First-principles data

Q: What does r2SCAN+rVV10 give for Cu₂Te₃Y (C2/m)?
A: The Cu–Te nearest-neighbor distance is 2.57 Å and the Y–Cu nearest-neighbor distance is 2.97 Å.

Task: estimate the r2SCAN result for Ge₄Ni₄Pr₃ (Immm).
Answer: density of states at the Fermi level 0.71 per eV per atom